Simulation summary

Formula	Space group	Functional	Result
tetragonal sodium cobalt diphosphate	-	r2SCAN	D_calc 3.02 g/cm³; energy above the convex hull of competing phases 10 meV/atom; crystal binding energy relative to isolated atoms 5.03 eV atom⁻¹
CrSeCl	P-3m1	r2SCAN+rVV10	largest atom-resolved magnetic moment 2.94 Bohr magnetons; magnetization 0.55 T; FM stabilisation energy against the most favourable competing order 0.1 meV per magnetic atom
NaSiBO4	P6_3	r2SCAN	ΔEf -2.70 eV atom⁻¹
Ce3Na4Cs5F18	P1	r2SCAN+U	calculated energy band gap 2.18 eV